Calculated properties

At the DFT-r2SCAN level, a single H trapped at an O vacancy in amorphous In–W–O with an In:W cation ratio of 14:1 (charge 0, with H bonded to W at 1.74 Å, In at 2.37 Å, and 2.27 Å from the nearest O) (remark: a learned potential made the glass) shows a net charge on H by Bader partitioning of -0.39 e.
At the r²SCAN+rVV10 level, SnSSe(Se-Sn-S)/HfSe₂ in AbC AbC stacking, SnSSe on top and its atoms listed from the bottom (sites lettered from the bottom, anions in capitals, strained to a common lattice) (remark: not checked against measurements) shows a zone-center VBM energy with the top-side vacuum level set to zero of -6.204 eV, a layer-resolved VBM weight (layer 1, numbered bottom to top) of 99 %, a layer-resolved VBM weight (layer 2, numbered bottom to top) of 1 %, a CB edge position (M point) vs. top vacuum level of -5.451 eV, a layer-projected weight of the conduction band minimum (CBM) on layer 1 from the bottom of 39 % and a layer-projected weight of the conduction band minimum (CBM) on layer 2 from the bottom of 61 %.
At the r²SCAN+rVV10 level, a shorted capacitor of wurtzite AlN (0001) between WSi2(110) electrodes (8 cation planes thick, tetragonal WSi2 strained to fit the film, abrupt single-domain model, polarized from bottom to top, with one N moved from the film's outermost layer into the electrode at the bottom interface, one per 75 Å², neutral cell, planes counted from the interface that the polarization points away from) (remark: not checked against measurements; an electrode reconstructed) shows a band shift due to the defect at cation plane 7, relative to EF of -0.04 eV and a band shift due to the defect at cation plane 8, relative to EF of -0.03 eV.
At the r²SCAN on HSE06 geometries level, a F dopant on an O site complexed with a La dopant on a Hf site in tetragonal HfSiO₄ in I4₁/amd, no. 141 (charge -1, spin 1/2, about Cs symmetry, nucleus: O with 1 Si at 1.64 Å and 2 Hf at 2.12 to 2.17 Å, 2.88 Å from the atom with the most spin) (remark: this charge is never the stable one; in a test radical the isotropic part was over 25% off the all-electron value) shows a ¹⁷O isotropic hyperfine coupling constant of -68.3 MHz and a ¹⁷O anisotropic hfi parameter (A∥ − a)/2 of -7.80 MHz.
According to r²SCAN ΔSCF, an O atom (neighbours Ga at 1.84 Å (which has 4 O), Ga at 1.86 Å (4 O), Zn at 2.01 Å (5 O)) in a-In–Ga–Zn–O with cation ratio In:Ga:Zn = 2:3:1 (defect-free, quenched sample 3) (remark: not checked against measurements; a learned potential made the glass) has an O 1s core-level binding energy shift relative to the O average in the defect-free film of -0.03 eV.
According to HSE06 on r²SCAN geometries, an In atom (bonded to 6 O at 2.01 to 2.48 Å) in In₂O₃ with an amorphous structure (defect-free, quenched sample 7) (remark: such values missed their lab check, which had only other elements; a learned potential made the glass) has a nuclear quadrupole interaction constant C_Q(¹¹⁵In) of -201 MHz.
At the r²SCAN ΔSCF on r²SCAN+rVV10 geometries level, a Hf atom (in C6H16HfN2; bonded to 2 N, and to 3 O of the surface) of the adsorbed product of the step O-H* + O-Hf(NEtMe)3* → (O)2Hf(NEtMe)2* + HNEtMe (earlier: Hf(NEtMe)4 binds at O-H and loses NEtMe as HNEtMe) on monoclinic ZrO₂(001) hydroxylated to 7.5 bridged OH groups/nm² (coverage 0.93 per nm²) (remark: its lab check passed, but had no case like this; its calibration, in a metal, may not carry over; the product may have lower forms; less sure for a transition metal in a compound) shows a Hf 4f7/2 core ionization energy (relative to the vacuum level of the surface with no adsorbate, calibrated using one experimental peak) of 20.67 eV.
At the r²SCAN on HSE06 geometries level, a Ba dopant on a Hf site complexed with a W dopant on a Hf site in monoclinic HfO₂ in P2₁/c, no. 14 (charge -2, spin 1, about C1 symmetry, nucleus: O with 1 W at 1.97 Å, 1 Hf at 2.01 Å and 1 Ba at 2.56 Å, 1.97 Å from the atom with the most spin) (remark: in a test radical the isotropic part was over 25% off the all-electron value) shows a ¹⁷O isotropic hyperfine coupling constant of -2.59 MHz and a ¹⁷O anisotropic hfi parameter (A∥ − a)/2 of -2.59 MHz.
At the DFT-r2SCAN level, an In atom (bonded to 5 O; 2.43 Å from the defect) at interstitial H (charge -1; as a hydroxyl; nearest metals In at 2.4 Å, Ga at 2.5 Å, In at 2.5 Å, In at 2.6 Å and Zn at 2.7 Å) in amorphous In-Ga-Zn oxide (In:Ga:Zn = 4:1:1) (remark: not checked against measurements; a learned potential made the glass; it may ionize in a larger cell; metals trap two of the electrons, and in HSE06 such forms are almost never as stable as charge +1; includes a lasting rearrangement of the glass; without the cell's charged background, about 0.2 eV higher per unit of positive charge; with the core hole its sign may differ) shows an initial-state indium 1s core-electron binding energy minus its mean value in the film without defects of 0.30 eV and a defect-induced initial-state shift in the In 1s binding energy of the same atom of 0.23 eV.
According to DFT-r2SCAN, an interstitial Ti atom in cubic NiSi₂ in Fm3̄m, no. 225 (remark: not checked against measurements; the real crystal may never be dilute in its defects) has a formation energy above that of the most favorable Ti site, at the Si-rich extreme where the formation energy of a native defect falls to zero of 0.26 eV.
At the rev-vdW-DF2 level, H₂_ads → 2 H_ads on Mo(321) (preadsorbed acac, 2.4 nm⁻²) (1.67 nm² cell, acac: acetylacetonate) shows a TS bond distance of the cleaving H–H bond of 1.08 Å, an absolute value of the transition-state imaginary frequency, frozen slab of 775 cm^-1, a q_Bader(ads) at the TS of -0.36 e and an E_ZPE(TS) − E_ZPE(IS) of -0.09 eV.
At the HSE06 ΔSCF on r²SCAN+rVV10 geometries level, a surface Si atom (bonded to 4 O, and to N of the adsorbate; 1.4 Å below the adsorbate-free surface's top heavy atom) beside intact adsorbed SiH2(NHtBu)2 on dried non-crystalline SiO₂ with strained, surface-exposed Si and free OH at an areal density of 1.4 nm⁻² (coverage 0.69 per nm²) (remark: its lab check passed, but had no case like this; one small patch, and a learned potential made the glass; the surface is metastable, as it has a lower form) shows a Si 2p3/2 core ionization energy (relative to the vacuum level of the surface with no adsorbate, calibrated using one experimental peak) of 109.27 eV and a XPS chemical shift of Si 2p3/2 from the substrate component of 0.42 eV.
According to HSE06 ΔSCF on r²SCAN+rVV10 geometries, a C atom (bonded to 3 H and N; one of 6 alike) of intact adsorbed In(NMe2)3 on amorphous InGaZnO4 with 6.9 OH per nm² (coverage 0.86 per nm²) (remark: not checked against measurements; one small patch, and a learned potential made the glass; the surface is metastable, as it has a lower form) has a core-level C 1s binding-energy shift (relative to C bonded to 3 H and N in gaseous In(NMe2)3) of -0.23 eV.
According to B3LYP-D4/C-PCM, intermediate 1 in the scission of the Ga-As bond of GaAs (cluster model Ga(OH)₂(H₂O)-AsH₂) by HCl in an aqueous medium (3 further explicit waters, etchant at 1 mol/L, its parts already together, a path on which the metal first binds the new group; at this point: with the bond whole and a new group other than water on the metal) has a Ga–As distance to the leaving group of 2.426 Å, a new Ga–Cl bond length of 2.254 Å and an angle between the newly bound group and the leaving group at the reaction center of 117 degrees.
At the ωB97X-D3(BJ) level, the product complex of the gas-phase ligand exchange GaF3 + SiCl(CH3)3 → GaClF2 + SiF(CH3)3 (singlet) shows an entropy minus the summed entropies of the isolated reactants, all at 1 bar and 298 K of -144.2 J/(mol K) and an overall charge on the first reactant's atoms by Hirshfeld (stockholder) partitioning of -0.15 e.
According to ωB97M-V/SMD//B3LYP-D4, HF₂⁻ attack on a Sc(OH)F(H₂O)-NHSc(OH)₂(H₂O) cluster representing ScN with Sc–N bond rupture in aqueous medium (3 further explicit waters, etchant at 1 mol/L, a path on which the metal first binds the new group) (remark: this method missed its lab check; includes the metal's uptake of water; the metal may hold too few waters; forms with a further bridge, which can be much lower, were left out) has an E_elec(PC) rel. to isolated reactants of -289.6 kJ mol⁻¹.
According to LAK on r²SCAN geometries, an In atom (neighbours O at 2.09, 2.11, 2.16, 2.20 and 2.25 Å; nearest metal In at 3.20 Å; 3.62 Å from the defect) at an O vacancy with one H 3.6 Å away (charge 0; as H on metal; the missing O was bonded to 3 In; the metals nearest to the vacant site are In at 2.0 Å, In at 2.0 Å, In at 2.7 Å, In at 3.4 Å and In at 3.5 Å) in indium zinc oxide (amorphous, 2 In per 1 Zn) (remark: a learned potential made the glass; it may ionize in a larger cell; this form is never the stable one in HSE06) has a Ns↑ − Ns↓ in the atom's PAW sphere of 0.002 electrons, a spin-up minus spin-down p occupancy of the atom's PAW sphere of 0.001 electrons and an atomic d spin population ρd within the PAW radius of 0.001 electrons.
According to r²SCAN+rVV10, the reaction GaCl3(g) + H* → GaCl2* + HCl(g) (exchange with a surface group; the molecule's Cl atom bonds to the surface group's H atom, and the rest of the molecule stays on the surface) at a surface N adatom on H-terminated AlN(0001)-(2×2) with N adatoms (1.00 nm² cell) (remark: not checked against measurements) has a ΔE_ads before reaction (negative if bound) of -1.73 eV and an energy of the separated products relative to the separated reactants of 0.23 eV.
At the r²SCAN+rVV10//rev-vdW-DF2 level, the reaction Hf(CpH)Cl* → HfCl* + CpH* on Hf/N-terminated HfN(100) (remark: this method puts whole depositions too far uphill) shows a reaction energy for separately adsorbed reactants and products of 0.85 eV.
According to ωB97M-V//r²SCAN+rVV10, the ligand transfer F* + SiCl3(CH3) → Cl* + SiFCl2(CH3), which hands Cl to a top Si atom (originally bonded to 3 N and 1 F) on β-Si3N4(0001) with 6.0 F and 6.0 NH per nm² (1.50 nm² cell) (remark: not checked against measurements) has an adsorption energy of the reactant in the initial state, negative when bound of -0.45 eV, a ΔE (separated reactants → separated products) of 0.10 eV, a reaction energy from the separated reactants to the adsorbed products, before desorption of -0.40 eV and an energy change on desorption of the gaseous product of 0.50 eV.
At the DFT-r2SCAN level, an O atom (bonded to 1 In and 2 Ga at 1.84 to 2.22 Å) in a-In–Ga–Zn–O with cation ratio In:Ga:Zn = 1:3:2 (defect-free, quenched sample 8) (remark: such values missed their lab check; a learned potential made the glass) shows a ¹⁷O NMR quadrupolar coupling parameter C_Q of 4.27 MHz and a quadrupolar asymmetry parameter ηQ of 0.31.
According to HSE06 on r²SCAN geometries, an O atom (bonded to 3 Ga at 1.88 to 1.96 Å) in a-In–Ga–Zn–O with cation ratio In:Ga:Zn = 3:2:1 (defect-free, quenched sample 6) (remark: such values missed their lab check; a learned potential made the glass) has a ¹⁷O NMR quadrupolar coupling parameter C_Q of 6.22 MHz.
According to RPBE, interstitial O at the Σ5 (210)[001] symmetric tilt grain boundary in rock-salt TiN (one solute atom per 0.80 nm²) (remark: not checked against measurements) has a solute-induced change in the work of separation per solute atom in the Rice-Wang model, lowest-energy site on either fracture surface (negative = embrittling) of -1.19 eV.
According to HSE06 on r²SCAN geometries, cubic BN (F-43m) with S at 1.56% of the N positions and a dopant density of 1.3 × 10²¹ /cm³ (periodic array of neutral dopants, at the undoped r2SCAN lattice, no spin-orbit coupling) (remark: not checked against measurements) has a VBM energy of the doped crystal relative to the pristine VBM, after alignment at the host cores of 0.005 eV, a Bloch character retained by the valence band edge of 99 %, a S character at the top of the valence band of 2.0 %, a CBM energy of the doped crystal relative to the pristine CBM, after alignment at the host cores of -0.194 eV, a spectral weight retained by the conduction band edge of 99 % and a S character of the CBM of 4.5 %.